Computed values

## monoclinic ordered Cd0.6Zn0.4S (Cm)
PBEsol results
ΔHf: -0.69 eV atom⁻¹

## trigonal VHfNbC3 (P3m1)
r²SCAN results
ΔHf: -0.76 eV atom⁻¹

## Ta3Mo5 (I4mm)
BEEF-vdW results
remark: doubtful: it includes the strain energy of another functional's geometry
ΔHf: -0.12 eV atom⁻¹

## monoclinic Ta4Mo3 (C2/m)
PBEsol results
ΔHf: -0.17 eV atom⁻¹

## LaPtGe2 (Cmcm)
BEEF-vdW results
remark: doubtful: it includes the strain energy of another functional's geometry
ΔHf: -0.87 eV atom⁻¹

## MgCd3AsSe2I (P1)
PET-OMat-S (machine-learned potential) results
ΔHf: -0.61 eV atom⁻¹

## cubic hafnium dodecaboride (HfB12) (Fm-3m)
PET-OMAD-S (machine-learned potential) results
ΔHf: -0.19 eV atom⁻¹

## La2Co2B3C (P1)
PBEsol results
ΔHf: -0.24 eV atom⁻¹

## hexagonal Y3NiZn2Al3 (P-62m)
BLYP results
remark: doubtful: it includes the strain energy of another functional's geometry
ΔHf: -0.60 eV atom⁻¹

## orthorhombic Sr4Pd8BiSb3 (Fmm2)
BEEF-vdW results
remark: doubtful: it includes the strain energy of another functional's geometry
ΔHf: -0.70 eV atom⁻¹

## orthorhombic WIrCo2 (Cmcm)
PBEsol results
ΔHf: -0.23 eV atom⁻¹

## MgCdZn4P4 (C2/m)
PBEsol results
ΔHf: -0.23 eV atom⁻¹

## orthorhombic YTiCu5Pd (Pmm2)
HSE06 results
ΔHf: -0.24 eV atom⁻¹

## orthorhombic ZrIrAs (Imm2)
PBEsol results
ΔHf: -0.94 eV atom⁻¹

## orthorhombic La4PtSeS2 (Imma)
PET-MAD-S 1.6 (machine-learned potential) results
ΔHf: -2.11 eV atom⁻¹

## tetragonal VMoRu (P4/nmm)
r2SCAN+SOC results
remark: doubtful: it includes the strain energy of another functional's geometry
ΔHf: -0.14 eV atom⁻¹